{"formula": "RuCs2Br5Cl", "sg": "No. 107", "xc": "r2SCAN+rVV10 shifted to the HSE06 gap", "ordinary refractive index at 589 nm": 2.18, "n_c(589 nm)": 2.26}
{"formula": "CaMg2RuH8", "sg": "P-3m1", "xc": "r2SCAN", "nearest-neighbour bond length d(Ru–H) [Å]": 1.68, "nearest-neighbour bond length d(Mg–H) [Å]": 1.88, "nearest-neighbour bond length d(Ca–H) [Å]": 2.51}
{"formula": "Pd-Cu-Zn compound Pd4Cu4Zn", "sg": "No. 139", "xc": "r2SCAN", "imaginary dielectric function ε_2 (interband only) at 0.5 eV": 33, "imaginary dielectric function ε_2 (interband only) at 0.75 eV": 23, "imaginary dielectric function ε_2 (interband only) at 1 eV": 25, "imaginary dielectric function ε_2 (interband only) at 1.25 eV": 23, "imaginary dielectric function ε_2 (interband only) at 1.5 eV": 21, "imaginary dielectric function ε_2 (interband only) at 2 eV": 16}
{"formula": "Fe2CdI2Br6", "sg": "No. 147", "xc": "r2SCAN+U+rVV10", "n-type DOS effective mass [mₑ]": 20, "effective density of states in the conduction band at 300 K [cm⁻³]": 2.3e+21, "CB1–CB2 separation within the CBM spin channel [eV]": 0.00, "hole eff. mass [mₑ]": 4.1, "valence-band density-of-states effective mass [mₑ]": 6.0, "VB effective density of states at 300 K [cm⁻³]": 3.7e+20}
{"formula": "BaCoNiGe2", "sg": "I-4m2", "xc": "r2SCAN", "largest magnetic moment from the spin density integrated over an atomic sphere [μB]": 1.42}
{"formula": "zirconium aluminum germanide (ZrAlGe)", "sg": "No. 63", "xc": "r2SCAN", "plasma frequency ω_p [eV]": 4.71, "RMS Fermi velocity [×10⁵ m/s]": 6.07, "ρ·λ [×10⁻¹⁶ Ω m²]": 14.3, "minimum plasma frequency [eV]": 4.21, "maximum plasma frequency [eV]": 5.12, "resistivity × MFP along the best axis [×10⁻¹⁶ Ω m²]": 11.7}
{"formula": "C22H19NOSe", "sg": "No. 1", "xc": "r2SCAN+rVV10", "hydrostatic pressure coefficient of the energy gap [meV/GPa]": -87.8, "calculated hydrostatic deformation potential of the gap (dE_g/dlnV) [eV]": 0.96, "calculated direct-gap volume deformation potential a_V [eV]": 0.54, "bulk modulus under hydrostatic loading [GPa]": 10.9}
{"formula": "Zr-Ni-Sn compound ZrNi9Sn2", "sg": "No. 123", "xc": "r2SCAN", "L* (CIELAB colour)": 81, "color coordinate a*": 1, "CIELAB b*": 9, "chroma C*": 9}